With r2SCAN+rVV10, we obtain for ordered Hg0.4Cd0.6Se (R-3m) a net magnetic moment of 0.00 μB per atom. Calculations on LaWN2 (P4/mmm) with DFT-r2SCAN yield a net magnetic moment of 0.00 μB per atom. Calculations on SrNiF6 (P42/mcm) with DFT-r2SCAN yield a net magnetic moment of 0.00 μB per atom. Calculations on Sb2S3 (Cmc21) with r2SCAN+rVV10 yield a net magnetic moment of 0.00 μB per atom. Calculations on LiLa2YHfTiO9 (P-1) with DFT-r2SCAN yield a net magnetic moment of 0.00 μB per atom. Calculations on Tl2TeO6 (P212121) with r2SCAN+rVV10 yield a net magnetic moment of 0.00 μB per atom. With DFT-r2SCAN, we obtain for Mn2As (P4/nmm) (remark: the magnetic order is undecided) a net magnetic moment of 0.00 μB per atom. With r2SCAN+U+rVV10, we obtain for LaVF7 (P212121) (remark: the magnetic order is undecided) a net magnetic moment of 0.11 μB per atom. With r2SCAN+rVV10, we obtain for CrCl2 (P21/c) a net magnetic moment of 1.33 μB per atom. Calculations on Ba3B2Te6 (R-3c) with DFT-r2SCAN yield a net magnetic moment of 0.00 μB per atom. Calculations on Y3TiPd4Sb4 (P-43m) with DFT-r2SCAN (remark: the magnetic order is undecided) yield a net magnetic moment of 0.00 μB per atom. Calculations on CrRuO5 (P-1) with r2SCAN+rVV10 yield a net magnetic moment of 0.03 μB per atom. With r2SCAN+U+rVV10, we obtain for AgVNO5 (C2/m) a net magnetic moment of 0.00 μB per atom. Calculations on HfTi3O5 (Pm) with r2SCAN+U yield a net magnetic moment of 0.00 μB per atom. With r2SCAN+rVV10, we obtain for SnOS (Pm) a net magnetic moment of 0.00 μB per atom. Calculations on Nb12MnIr3 (Fm-3) with DFT-r2SCAN (remark: the magnetic order is undecided) yield a net magnetic moment of 0.00 μB per atom. With r2SCAN+rVV10, we obtain for CuCF6 (I4/mcm) a net magnetic moment of 0.00 μB per atom. With DFT-r2SCAN, we obtain for V4Si (P-4m2) (remark: the magnetic order is undecided) a net magnetic moment of 0.10 μB per atom. With r2SCAN+rVV10, we obtain for Mg5Cd2Fe2S10 (P-3m1) a net magnetic moment of 0.00 μB per atom. With r2SCAN+rVV10, we obtain for NiMnS2 (P-3m1) a net magnetic moment of 0.75 μB per atom. Calculations on LiHoCdP2 (Pnma) with DFT-r2SCAN (remark: 4f moments left out) yield a net magnetic moment of 0.00 μB per atom. With r2SCAN+rVV10, we obtain for RhTiS3 (P3) (remark: the magnetic order is undecided) a net magnetic moment of 0.02 μB per atom. With r2SCAN+rVV10, we obtain for Ge5C2F2 (Cmcm) a net magnetic moment of 0.00 μB per atom. With DFT-r2SCAN, we obtain for SrFe4Si2P2 (I4/mmm) a net magnetic moment of 0.00 μB per atom.